When a single Cl adatom on Ag(110) is calculated with r2SCAN+rVV10, the nearest Ag neighbor distance at the minimum-energy binding site is 2.78 Å, the perpendicular height over the clean surface's highest atom, in the most favorable site is 1.46 Å, the Bader charge at the preferred adsorption site is -0.60 e and the adatom spin moment magnitude (Hirshfeld) at the preferred adsorption site is 0.00 Bohr magnetons.